tetragonal AlNiCo2 (P4/mmm), Co(Ni)×, calculated in a cell of 32 atoms
functional: PBEsol
near-Fermi-level density of states (DOS, window half-width ≈ 0.4 eV): 1.210 states/eV per atom
electron spin polarization in an energy window around EF: -62.40 %
total magnetic moment per cell: 23.5 Bohr magnetons
largest atomic spin magnetic moment: 1.357 Bohr magnetons

tetragonal Ni7GeSb2P2 (I4/mmm), Al(Ge), substitution level 1/4
functional: HSE06
near-Fermi-level density of states (DOS, window half-width ≈ 0.4 eV): 0.273 states/eV per atom

monoclinic Y3GeTe2 (C2/m)
functional: r2SCAN
near-Fermi-level density of states (DOS, window half-width ≈ 0.4 eV): 0.333 states/eV per atom

monoclinic Zn5Ag7Sr (C2), Ga(Zn) (next to 6 Ag and 4 Zn), substitution level 1/10
functional: r2SCAN
near-Fermi-level density of states (DOS, window half-width ≈ 0.4 eV): 0.318 states/eV per atom

Ir (I4/mmm), As substituting for Ir, 1 in 36
functional: r2SCAN
near-Fermi-level density of states (DOS, window half-width ≈ 0.4 eV): 0.916 states/eV per atom

Zr2Cu2Si2AsP (P4mm), Fe substituting for Cu, 1 in 8
functional: r2SCAN
near-Fermi-level density of states (DOS, window half-width ≈ 0.4 eV): 0.208 states/eV per atom
electron spin polarization in an energy window around EF: -19.11 %
total magnetic moment per cell: 2.537 Bohr magnetons
largest atomic spin magnetic moment: 2.285 Bohr magnetons

NbVCu2Ge4 (P4mm), Mo substituting for V, 1 in 4
functional: r²SCAN+rVV10+SOC
near-Fermi-level density of states (DOS, window half-width ≈ 0.4 eV): 0.263 states/eV per atom

trigonal TaWVC3 (P3m1), Cr(V), substitution level 1/4
functional: PBEsol+SOC
near-Fermi-level density of states (DOS, window half-width ≈ 0.4 eV): 0.501 states/eV per atom
total magnetic moment per cell: 1.251 Bohr magnetons
largest atomic spin magnetic moment: 1.473 Bohr magnetons
largest absolute orbital contribution to an atom's magnetic moment: 0.016 Bohr magnetons

Pd4Pt2Ge3 (Amm2)
functional: WC
near-Fermi-level density of states (DOS, window half-width ≈ 0.4 eV): 0.242 states/eV per atom

trigonal NiCo8MoTa2 (P3m1), V(Co)× (next to 12 Co, 3 Mo and 1 Ta), calculated in a cell of 36 atoms
functional: PBEsol
near-Fermi-level density of states (DOS, window half-width ≈ 0.4 eV): 1.311 states/eV per atom
electron spin polarization in an energy window around EF: -13.22 %
total magnetic moment per cell: 10.24 Bohr magnetons
largest atomic spin magnetic moment: 0.837 Bohr magnetons

Ta3WSe8, sheet
functional: HSE06
near-Fermi-level density of states (DOS, window half-width ≈ 0.4 eV): 0.307 states/eV per atom

orthorhombic NiPtCo5Fe5 (Imm2), V(Fe)× (site 4 of 5), calculated in a cell of 24 atoms
functional: r2SCAN
near-Fermi-level density of states (DOS, window half-width ≈ 0.4 eV): 0.546 states/eV per atom
electron spin polarization in an energy window around EF: -55.35 %
total magnetic moment per cell: 46.42 Bohr magnetons
largest atomic spin magnetic moment: 3.199 Bohr magnetons

Ni2CuAgInSn (Amm2)
functional: SG4
near-Fermi-level density of states (DOS, window half-width ≈ 0.4 eV): 0.485 states/eV per atom

monoclinic Nb2PdS6 (C2/m), V(Nb)×, calculated in a cell of 27 atoms
functional: r²SCAN+rVV10
near-Fermi-level density of states (DOS, window half-width ≈ 0.4 eV): 0.222 states/eV per atom

Sr2MgPt4Ga3 (P-4m2), neutral Pt-on-Mg antisite, 40-atom cell
functional: r²SCAN+SOC
near-Fermi-level density of states (DOS, window half-width ≈ 0.4 eV): 0.415 states/eV per atom

trigonal Hf4Se7Te (P3m1), I(Se) (site 4 of 7), substitution level 1/21
functional: r²SCAN+rVV10
near-Fermi-level density of states (DOS, window half-width ≈ 0.4 eV): 0.232 states/eV per atom

Ni, Sc(Ni), substitution level 1/27
functional: OFR2
near-Fermi-level density of states (DOS, window half-width ≈ 0.4 eV): 1.349 states/eV per atom
electron spin polarization in an energy window around EF: -62.94 %
largest atomic spin magnetic moment: 0.630 Bohr magnetons

Ag2Zn8Ga (C2/m)
functional: HISS
near-Fermi-level density of states (DOS, window half-width ≈ 0.4 eV): 0.234 states/eV per atom

cubic AlCo3 (Fm-3m), Cu(Co) (next to 4 Al and 4 Co), substitution level 1/24
functional: PBEsol
near-Fermi-level density of states (DOS, window half-width ≈ 0.4 eV): 1.163 states/eV per atom
electron spin polarization in an energy window around EF: -64.58 %
total magnetic moment per cell: 30.89 Bohr magnetons
largest atomic spin magnetic moment: 1.708 Bohr magnetons

rutile IrO2, Cu(Ir), substitution level 1/16
functional: r²SCAN+D3(BJ)-ATM
near-Fermi-level density of states (DOS, window half-width ≈ 0.4 eV): 0.480 states/eV per atom
electron spin polarization in an energy window around EF: -4.87 %
total magnetic moment per cell: 2.755 Bohr magnetons
largest atomic spin magnetic moment: 0.819 Bohr magnetons

tetragonal RuSmGe (P4/nmm)
functional: HSE03
near-Fermi-level density of states (DOS, window half-width ≈ 0.4 eV): 0.722 states/eV per atom
electron spin polarization in an energy window around EF: 62.73 %
largest atomic spin magnetic moment: 5.624 Bohr magnetons

orthorhombic Ag2MgTeSe4 (Imma)
functional: HISS
near-Fermi-level density of states (DOS, window half-width ≈ 0.4 eV): 0.091 states/eV per atom

orthorhombic Ga4CoBa (Pmma), Cu(Co), substitution level 1/4
functional: PBEsol
near-Fermi-level density of states (DOS, window half-width ≈ 0.4 eV): 0.402 states/eV per atom

tetragonal NiV (P4/nmm), Co(Ni), substitution level 1/16
functional: PBEsol
near-Fermi-level density of states (DOS, window half-width ≈ 0.4 eV): 0.931 states/eV per atom

Heusler SnCuRh2, Ru(Rh), substitution level 1/16
functional: r²SCAN+SOC
near-Fermi-level density of states (DOS, window half-width ≈ 0.4 eV): 0.531 states/eV per atom

trigonal Bi2AuZr6 (P31m), Au(Zr)× (11-fold site), calculated in a cell of 27 atoms
functional: PBEsol
near-Fermi-level density of states (DOS, window half-width ≈ 0.4 eV): 0.810 states/eV per atom

BaSrZn6In (P3m1)
functional: r2SCAN
near-Fermi-level density of states (DOS, window half-width ≈ 0.4 eV): 0.455 states/eV per atom

1T-VS2
functional: LDA
near-Fermi-level density of states (DOS, window half-width ≈ 0.4 eV): 0.680 states/eV per atom
largest atomic spin magnetic moment: 0.000 Bohr magnetons

triclinic Bi2Pd2Sr (P-1), Sr(Bi)× (4-fold site), calculated in a cell of 30 atoms
functional: HSE06
near-Fermi-level density of states (DOS, window half-width ≈ 0.4 eV): 0.379 states/eV per atom

trigonal Al9Pd13 (P-3m1), Au(Pd) (site 1 of 4), substitution level 1/26
functional: r²SCAN+rVV10
near-Fermi-level density of states (DOS, window half-width ≈ 0.4 eV): 0.284 states/eV per atom

tetragonal Ga4AgIr3Sr2 (P-4m2), O(i)×, calculated in a cell of 30 atoms
functional: PBEsol
near-Fermi-level density of states (DOS, window half-width ≈ 0.4 eV): 0.439 states/eV per atom

cubic perovskite FeBaO3, In(Fe), substitution level 1/8
functional: PBEsol
near-Fermi-level density of states (DOS, window half-width ≈ 0.4 eV): 0.196 states/eV per atom
electron spin polarization in an energy window around EF: -12.73 %
total magnetic moment per cell: 25.32 Bohr magnetons
largest atomic spin magnetic moment: 2.858 Bohr magnetons